Simulation summary

monoclinic sodium hexathiohypodiphosphate (C2/m, monoclinic) was studied in r2SCAN, where its isochoric specific heat capacity (298 K) equals 0.758 J/g·K.
Within r2SCAN, α-silver antimony sulfide (C2/c, monoclinic) is found to have an energy above the convex hull of 0.0 meV per atom, an atomisation energy per atom of 3.09 eV atom⁻¹, a density of 5.02 g/cm³ and a spin-orbit-corrected formation energy per atom of -0.257 eV atom⁻¹. When it is measured, the density is 5.25 g/cm³ (miargyrite). When AgSbS2 (phase not stated) is measured, the formation enthalpy is -103 kJ/mol (298 K, EMF).